Simulation summary

When Ti3Nb3Ir2 (R32) is calculated with r2SCAN meta-GGA, the average Bader charge of Ti is 1.18 e, the average Bader charge of Nb is 0.50 e and the average Bader charge of Ir is -2.52 e. We ran r2SCAN+U on monoclinic PtNi2Li3O6 (#12) and found that its average Bader charge of Li is 0.91 e, its average Bader charge of Ni is 1.32 e, its average Bader charge of Pt is 1.64 e and its average Bader charge of O is -1.17 e.